First-principles data

The Cl$_{\mathrm{C}}$ defect in 4H-carborundum (Wyckoff 2b site, 4-fold coordinated by Si, mean neighbour distance 1.88 Å) was studied in DD-RSH-CAM, where its emission width at 300 K (hole capture at charge +2) equals 0.42 eV.